When iridium replacing titanium in tetragonal perovskite barium titanium oxide is calculated with r2SCAN with HSE06 band edges (remark: the perfect host is probably unstable at 0 K; a charge may not be stable), the ZPL energy for hole capture by the 0 charge state is 1.71 eV, the relaxation energy for hole capture in charge state 0 is 0.79 eV, the mean phonon energy of the q → q + 1 hole-capture transition with q = 0 is 66 meV, the Huang–Rhys factor S (lower bound, hole capture, q = 0) is 11.9, the classical energy barrier for hole capture by multiphonon emission at charge 0 is 0.27 eV and the PL FWHM (300 K, hole capture, initial charge 0) is 0.58 eV.
When barium replacing zinc in zinc(II) selenide is calculated with HSE06 (remark: a charge may not be stable), the E_ZPL (electron capture, initial charge +1) is 2.24 eV, the Franck–Condon relaxation energy on electron trapping by the +1 charge state is 0.61 eV, the average phonon energy ⟨ħω⟩ for electron trapping at a defect of charge +1 is 18 meV, the classical CC-diagram barrier to nonradiative electron trapping by a defect of charge +1 is 1.08 eV, the PL peak position for radiative electron capture by the +1 charge state is 1.63 eV and the spectral width of the emission at room temperature (e⁻ capture, initial q = +1) is 0.43 eV.
When silver replacing magnesium in orthorhombic ordered Mg0.5Zn0.5O (space group Pmc21, No. 26) (ordered phase of the alloy) is calculated with r2SCAN with HSE06 band edges (remark: this method missed its lab check on levels), the ZPL energy for hole capture by the -1 charge state is 1.98 eV.
When Ir on Zn's site in Zn4SeS3 (space group P-43m) (an ordered alloy) is calculated with DD-RSH-CAM, the E_ZPL (electron capture, initial charge +1) is 2.59 eV, the Franck–Condon relaxation energy on electron trapping by the +1 charge state is 0.43 eV, the average phonon energy ⟨ħω⟩ for electron trapping at a defect of charge +1 is 33 meV, the Huang–Rhys factor (lower bound) for electron capture in the +1 charge state is 13.1, the classical CC-diagram barrier to nonradiative electron trapping by a defect of charge +1 is 2.72 eV and the PL peak position for radiative electron capture by the +1 charge state is 2.16 eV.